DFT results

| formula | symmetry | system | method | remark | result |
|---|---|---|---|---|---|
| 3C-SiC | F-43m | Y on Si's site, charge -1, no free-carrier scattering | PBEsol (partly with r2SCAN force constants) + T-matrix and Boltzmann transport | the same calculation in r2SCAN missed its lab check on dopants that give free carriers; the defect's scattering is probably a little low; may not be converged in the phonon mesh; from a small supercell, whose images affect the defect strongly | lattice thermal conductivity at 300 K (1e17 defects/cm³) 477 W/(m K); lattice thermal conductivity at 300 K (1e18 defects/cm³) 445 W/(m K); lattice thermal conductivity at 300 K (1e19 defects/cm³) 349 W/(m K); lattice thermal conductivity at 300 K (1e20 defects/cm³) 185 W/(m K) |
| Si | - | zinc at a substitutional site (Zn<sub>Si</sub>), neutral, 2 unpaired electrons | r2SCAN + T-matrix and Boltzmann transport | this method missed its lab check; leaves out scattering by the defect's spin or reorientation; rough, as it's largely extrapolated to long waves; rough, as its electronic state depends on the k-points; sensitive to a small gap between the defect's levels | lattice thermal conductivity at 300 K (1e21 defects/cm³) 26.1 W/(m K) |
| wurtzite AlN | P63mc | Mn on Al's site, charge +2, 2 unpaired electrons, no free-carrier scattering, 1e20 defects/cm³, averaged over directions | PBEsol (partly with r2SCAN force constants) + T-matrix and Boltzmann transport | the same calculation in r2SCAN missed its lab check on dopants that give free carriers; leaves out scattering by the defect's spin or reorientation | lattice thermal conductivity at 300 K (with only the defect's mass change) 211 W/(m K) |
| zinc-blende GaSb | F-43m | Si on Ga's site, charge +1, no free-carrier scattering, 1e20 defects/cm³ | r2SCAN + T-matrix and Boltzmann transport | this method missed its lab check on dopants that give free carriers; the defect's scattering is probably a little low | lattice thermal conductivity at 300 K (with only the defect's force-constant change) 33.3 W/(m K) |
| monoclinic Ga<sub>2</sub>O<sub>3</sub> | - | antimony on the gallium site (Sb<sub>Ga</sub>), octahedral Ga site, neutral, 1e20 defects/cm³, averaged over directions | PBEsol (partly with r2SCAN force constants) + T-matrix and Boltzmann transport | the same calculation in r2SCAN missed its lab check | lattice thermal conductivity at 300 K (free paths limited by boundaries to 20 nm) 4.92 W/(m K); lattice thermal conductivity at 300 K (free paths limited by boundaries to 100 nm) 7.29 W/(m K); lattice thermal conductivity at 300 K (free paths limited by boundaries to 1000 nm) 10.3 W/(m K) |
| Ge | - | zinc at a substitutional site (Zn<sub>Ge</sub>), charge -2, no free-carrier scattering | r2SCAN + T-matrix and Boltzmann transport | this method missed its lab check on dopants that give free carriers | lattice thermal conductivity at 300 K (1e17 defects/cm³) 60.4 W/(m K); lattice thermal conductivity at 300 K (1e18 defects/cm³) 60.1 W/(m K); lattice thermal conductivity at 300 K (1e19 defects/cm³) 58.0 W/(m K); lattice thermal conductivity at 300 K (1e20 defects/cm³) 46.7 W/(m K); lattice thermal conductivity at 300 K (1e21 defects/cm³) 25.1 W/(m K) |
| ZnInGaO4 | R3m | Fe on Zn's site, ordered model, charge +1, 5 unpaired electrons, no free-carrier scattering, 1e20 defects/cm³, averaged over directions | PBEsol (partly with r2SCAN force constants) + T-matrix and Boltzmann transport | the same calculation in r2SCAN missed its lab check on dopants that give free carriers; the defect's scattering is probably a little low; leaves out scattering by the defect's spin or reorientation; the real, disordered material conducts heat much less well | lattice thermal conductivity at 300 K (with only the defect's force-constant change) 22.5 W/(m K) |
| bixbyite In<sub>2</sub>O<sub>3</sub> | Ia-3, #206 | carbon on the indium site (C<sub>In</sub>), C2-symmetric In site, charge +1, C relaxed off the site, like an interstitial beside a vacancy, no free-carrier scattering | r2SCAN + T-matrix and Boltzmann transport | this method missed its lab check on dopants that give free carriers; the defect's scattering is probably a little low; rough, as an atom is too loosely held to be harmonic | lattice thermal conductivity at 300 K (1e17 defects/cm³) 13.4 W/(m K); lattice thermal conductivity at 300 K (1e18 defects/cm³) 13.3 W/(m K); lattice thermal conductivity at 300 K (1e19 defects/cm³) 12.5 W/(m K); lattice thermal conductivity at 300 K (1e20 defects/cm³) 8.97 W/(m K) |
| α-Al<sub>2</sub>O<sub>3</sub> | R-3c, #167 | sodium at an interstitial site (Na<sub>i</sub>), charge +1, no free-carrier scattering, averaged over directions | r2SCAN + T-matrix and Boltzmann transport | this method missed its lab check on dopants that give free carriers; the defect's scattering is probably a little low | lattice thermal conductivity at 300 K (1e17 defects/cm³) 39.5 W/(m K); lattice thermal conductivity at 300 K (1e18 defects/cm³) 39.4 W/(m K); lattice thermal conductivity at 300 K (1e19 defects/cm³) 38.8 W/(m K); lattice thermal conductivity at 300 K (1e20 defects/cm³) 34.2 W/(m K); lattice thermal conductivity at 300 K (1e21 defects/cm³) 22.4 W/(m K) |
| wurtzite ZnO | P63mc | Ni on Zn's site, charge +1, 3 unpaired electrons, no free-carrier scattering, 1e20 defects/cm³ | HSE06 (partly with r2SCAN force constants) + T-matrix and Boltzmann transport | the same calculation in r2SCAN missed its lab check on dopants that give free carriers; the defect's scattering is probably a little low; leaves out scattering by the defect's spin or reorientation | lattice thermal conductivity at 300 K (perpendicular to c) 49.3 W/(m K); lattice thermal conductivity at 300 K (along c) 50.7 W/(m K) |
| cubic BAs | F-43m, #216 | antimony on the arsenic site (Sb<sub>As</sub>), neutral | HSE06 (partly with r2SCAN force constants) + T-matrix and Boltzmann transport | the same calculation in r2SCAN missed its lab check | lattice thermal conductivity at 300 K (1e17 defects/cm³) 1600 W/(m K); lattice thermal conductivity at 300 K (1e18 defects/cm³) 1440 W/(m K); lattice thermal conductivity at 300 K (1e19 defects/cm³) 796 W/(m K); lattice thermal conductivity at 300 K (1e20 defects/cm³) 237 W/(m K); lattice thermal conductivity at 300 K (1e21 defects/cm³) 83.2 W/(m K) |
| As1 Ga1 | - | oxygen at an interstitial site (O<sub>i</sub>), charge -2, no free-carrier scattering, 1e20 defects/cm³ | r2SCAN + T-matrix and Boltzmann transport | this method missed its lab check on dopants that give free carriers; the defect's scattering is probably a little low | lattice thermal conductivity at 300 K (free paths limited by boundaries to 20 nm) 4.95 W/(m K); lattice thermal conductivity at 300 K (free paths limited by boundaries to 100 nm) 9.08 W/(m K); lattice thermal conductivity at 300 K (free paths limited by boundaries to 1000 nm) 15.5 W/(m K) |
| BN | F-43m | Ti on B's site, charge +1, no free-carrier scattering, 1e20 defects/cm³ | r2SCAN + T-matrix and Boltzmann transport | this method missed its lab check on dopants that give free carriers; the defect's scattering is probably a little low | lattice thermal conductivity at 300 K (free paths limited by boundaries to 20 nm) 54.9 W/(m K); lattice thermal conductivity at 300 K (free paths limited by boundaries to 100 nm) 127 W/(m K); lattice thermal conductivity at 300 K (free paths limited by boundaries to 1000 nm) 209 W/(m K) |
| Mg1 O1 | - | manganese on the magnesium site (Mn<sub>Mg</sub>), neutral, 5 unpaired electrons, 1e20 defects/cm³ | HSE06 (partly with r2SCAN force constants) + T-matrix and Boltzmann transport | the same calculation in r2SCAN missed its lab check; leaves out scattering by the defect's spin or reorientation | lattice thermal conductivity at 300 K (with only the defect's mass change) 48.0 W/(m K); lattice thermal conductivity at 300 K (with only the defect's force-constant change) 53.1 W/(m K) |
| In1 P1 | - | zirconium on the indium site (Zr<sub>In</sub>), charge +1, no free-carrier scattering | r2SCAN + T-matrix and Boltzmann transport | this method missed its lab check on dopants that give free carriers; the defect's scattering is probably a little low | lattice thermal conductivity at 300 K (1e17 defects/cm³) 64.1 W/(m K); lattice thermal conductivity at 300 K (1e18 defects/cm³) 63.0 W/(m K); lattice thermal conductivity at 300 K (1e19 defects/cm³) 54.6 W/(m K); lattice thermal conductivity at 300 K (1e20 defects/cm³) 30.6 W/(m K); lattice thermal conductivity at 300 K (1e21 defects/cm³) 13.1 W/(m K) |
| cubic diamond (C) | - | antimony at a substitutional site (Sb<sub>C</sub>), charge +1, no free-carrier scattering, 1e20 defects/cm³ | HSE06 (partly with r2SCAN force constants) + T-matrix and Boltzmann transport | the same calculation in r2SCAN missed its lab check on dopants that give free carriers; from a small supercell, whose images affect the defect strongly | lattice thermal conductivity at 300 K (with only the defect's mass change) 563 W/(m K); lattice thermal conductivity at 300 K (with only the defect's force-constant change) 1040 W/(m K) |
| rutile SnO2 | P42/mnm | F on O's site, charge +1, no free-carrier scattering, 1e20 defects/cm³, averaged over directions | PBEsol (partly with r2SCAN force constants) + T-matrix and Boltzmann transport | the same calculation in r2SCAN missed its lab check on dopants that give free carriers; the defect's scattering is probably a little low | lattice thermal conductivity at 300 K (with only the defect's force-constant change) 35.4 W/(m K) |
| zinc-blende Ge<sub>0.5</sub>Si<sub>0.5</sub> | - | gallium on the germanium site (Ga<sub>Ge</sub>), ordered model, charge -1, no free-carrier scattering | HSE06 (partly with r2SCAN force constants) + T-matrix and Boltzmann transport | the same calculation in r2SCAN missed its lab check on dopants that give free carriers; the real, disordered material conducts heat much less well | lattice thermal conductivity at 300 K (1e17 defects/cm³) 133 W/(m K); lattice thermal conductivity at 300 K (1e18 defects/cm³) 133 W/(m K); lattice thermal conductivity at 300 K (1e19 defects/cm³) 131 W/(m K); lattice thermal conductivity at 300 K (1e20 defects/cm³) 117 W/(m K); lattice thermal conductivity at 300 K (1e21 defects/cm³) 74.5 W/(m K) |
| Ga1 N1 | - | calcium on the gallium site (Ca<sub>Ga</sub>), charge -1, no free-carrier scattering, 1e20 defects/cm³, averaged over directions | r2SCAN + T-matrix and Boltzmann transport | this method missed its lab check on dopants that give free carriers; the defect's scattering is probably a little low | lattice thermal conductivity at 300 K (with only the defect's force-constant change) 123 W/(m K) |
| beta-Si3N4 | P63/m | Ta on Si's site, charge +1, no free-carrier scattering, 1e20 defects/cm³ | HSE06 (partly with r2SCAN force constants) + T-matrix and Boltzmann transport | the same calculation in r2SCAN missed its lab check on dopants that give free carriers; the defect's scattering is probably a little low; this method makes the pure crystal's conductivity far too high | lattice thermal conductivity at 300 K (perpendicular to c) 45.6 W/(m K); lattice thermal conductivity at 300 K (along c) 87.8 W/(m K) |
| zinc-blende AlAs | F-43m | In on Al's site, neutral, 1e20 defects/cm³ | r2SCAN + T-matrix and Boltzmann transport | this method missed its lab check | lattice thermal conductivity at 300 K (free paths limited by boundaries to 20 nm) 7.52 W/(m K); lattice thermal conductivity at 300 K (free paths limited by boundaries to 100 nm) 16.0 W/(m K); lattice thermal conductivity at 300 K (free paths limited by boundaries to 1000 nm) 27.5 W/(m K) |
| Ga1 P1 | - | silicon on the phosphorus site (Si<sub>P</sub>), charge -1, no free-carrier scattering, 1e20 defects/cm³ | PBEsol (partly with r2SCAN force constants) + T-matrix and Boltzmann transport | the same calculation in r2SCAN missed its lab check on dopants that give free carriers; the defect's scattering is probably a little low | lattice thermal conductivity at 300 K (free paths limited by boundaries to 20 nm) 7.53 W/(m K); lattice thermal conductivity at 300 K (free paths limited by boundaries to 100 nm) 19.0 W/(m K); lattice thermal conductivity at 300 K (free paths limited by boundaries to 1000 nm) 46.3 W/(m K) |
| As1 In1 | - | hafnium on the indium site (Hf<sub>In</sub>), charge +1, no free-carrier scattering, 1e20 defects/cm³ | PBEsol (partly with r2SCAN force constants) + T-matrix and Boltzmann transport | the same calculation in r2SCAN missed its lab check on dopants that give free carriers; the defect's scattering is probably a little low; the host's gap nearly or wholly closes in this functional | lattice thermal conductivity at 300 K (with only the defect's force-constant change) 13.2 W/(m K) |
| wurtzite BeO | P6<sub>3</sub>mc, #186 | phosphorus on the oxygen site (P<sub>O</sub>), charge -1, no free-carrier scattering, 1e20 defects/cm³ | PBEsol (partly with r2SCAN force constants) + T-matrix and Boltzmann transport | the same calculation in r2SCAN missed its lab check on dopants that give free carriers; the defect's scattering is probably a little low; the change in the bonds probably reaches beyond the atoms calculated | lattice thermal conductivity at 300 K (perpendicular to c) 175 W/(m K); lattice thermal conductivity at 300 K (along c) 189 W/(m K) |